Computed values

r²SCAN+rVV10 shifted to the HSE06 gap gives Ba₄Si₂Te₅Se₃ [#1] a refractive index n (λ → ∞) of 2.49, a high-frequency dielectric constant of 6.21, a n at 589 nm of 2.71, a Δn(λ → ∞) of 0.120, an optical birefringence at 589 nm of 0.166 and a direct absorption onset at α = 1 μm⁻¹ of 2.58 eV.

r²SCAN+rVV10 shifted to the HSE06 gap gives PuSnBr5 [P21/m] a refractive index n (λ → ∞) of 2.06, a high-frequency dielectric constant of 4.23, a n at 589 nm of 2.12, a Δn(λ → ∞) of 0.087, an optical birefringence at 589 nm of 0.108 and a constringence of 19.

r²SCAN shifted to the HSE06 gap+SOC gives K₄Ac₃BiO₈ [#166] a refractive index n (λ → ∞) of 1.98, a high-frequency dielectric constant of 3.90, a n at 589 nm of 2.05, a Δn(λ → ∞) of 0.126, an optical birefringence at 589 nm of 0.147 and a constringence of 18.

r²SCAN+U+rVV10 shifted to the HSE06 gap gives C6H12MnO14P2 [P-1] a refractive index n (λ → ∞) of 1.63, a high-frequency dielectric constant of 2.66, a n at 589 nm of 1.65, a Δn(λ → ∞) of 0.235, an optical birefringence at 589 nm of 0.262 and a constringence of 40.

r²SCAN+rVV10 shifted to the HSE06 gap gives C₂₄H₄₈N₂O₂ [#2] a refractive index n (λ → ∞) of 1.60, a high-frequency dielectric constant of 2.55, a n at 589 nm of 1.61, a Δn(λ → ∞) of 0.016, an optical birefringence at 589 nm of 0.017 and a constringence of 73.

r²SCAN+U shifted to the HSE06 gap predicts that AgHgNiF₆ [#15] has a refractive index n (λ → ∞) of 1.83, a high-frequency dielectric constant of 3.34, a n at 589 nm of 2.02, a Δn(λ → ∞) of 0.168, an optical birefringence at 589 nm of 0.313 and a direct absorption onset at α = 1 μm⁻¹ of 2.34 eV.

r²SCAN shifted to the HSE06 gap predicts that Tl₂Sr(SeO₄)₂ [#166] has a refractive index n (λ → ∞) of 1.89, a high-frequency dielectric constant of 3.58, a n at 589 nm of 1.93, a Δn(λ → ∞) of 0.023, an optical birefringence at 589 nm of 0.027 and a constringence of 33.

r²SCAN+rVV10 shifted to the HSE06 gap predicts that RaMnS₂ [#63] has a refractive index n (λ → ∞) of 2.28, a high-frequency dielectric constant of 5.21, a n at 589 nm of 2.40, a Δn(λ → ∞) of 0.031, an optical birefringence at 589 nm of 0.030 and a constringence of 14.

r²SCAN shifted to the HSE06 gap gives LiErW2O8 [P2/c] a refractive index n (λ → ∞) of 2.08, a high-frequency dielectric constant of 4.33, a n at 589 nm of 2.13, a Δn(λ → ∞) of 0.097, an optical birefringence at 589 nm of 0.105 and a constringence of 31.

r²SCAN+U shifted to the HSE06 gap predicts that UPuO4 [R-3m] has a refractive index n (λ → ∞) of 2.87, a high-frequency dielectric constant of 8.22, a n at 589 nm of 2.04, a Δn(λ → ∞) of 0.483, an optical birefringence at 589 nm of 1.733 and a direct absorption onset at α = 1 μm⁻¹ of 1.18 eV.

r²SCAN+U shifted to the HSE06 gap gives K₂FeMo₂O₈·2H₂O [#2] a refractive index n (λ → ∞) of 1.83, a high-frequency dielectric constant of 3.36, a n at 589 nm of 1.88, a Δn(λ → ∞) of 0.072, an optical birefringence at 589 nm of 0.097 and a constringence of 21.

r²SCAN+rVV10 shifted to the HSE06 gap gives NaIBr [#12] a refractive index n (λ → ∞) of 2.05, a high-frequency dielectric constant of 4.20, a n at 589 nm of 2.20, a Δn(λ → ∞) of 0.857, an optical birefringence at 589 nm of 1.138 and a direct absorption onset at α = 1 μm⁻¹ of 3.19 eV.

r²SCAN+rVV10 shifted to the HSE06 gap gives XeNO₃F [#14] a refractive index n (λ → ∞) of 1.82, a high-frequency dielectric constant of 3.32, a n at 589 nm of 1.87, a Δn(λ → ∞) of 0.428, an optical birefringence at 589 nm of 0.485 and a constringence of 22.

r²SCAN+rVV10 shifted to the HSE06 gap predicts that Rb₄Np₃PuS₈ [#166] has a refractive index n (λ → ∞) of 2.31, a high-frequency dielectric constant of 5.32, a n at 589 nm of 2.88, a Δn(λ → ∞) of 0.324, an optical birefringence at 589 nm of 0.983 and a direct absorption onset at α = 1 μm⁻¹ of 1.82 eV.

r²SCAN+rVV10 shifted to the HSE06 gap predicts that RbKGeSe₂S [#12] has a refractive index n (λ → ∞) of 2.08, a high-frequency dielectric constant of 4.33, a n at 589 nm of 2.19, a Δn(λ → ∞) of 0.106, an optical birefringence at 589 nm of 0.110 and a direct absorption onset at α = 1 μm⁻¹ of 2.99 eV.

r²SCAN shifted to the HSE06 gap gives Sr2CuF6 [Pba2] a refractive index n (λ → ∞) of 1.45, a high-frequency dielectric constant of 2.10, a n at 589 nm of 1.45, a Δn(λ → ∞) of 0.016, an optical birefringence at 589 nm of 0.017 and a constringence of 92.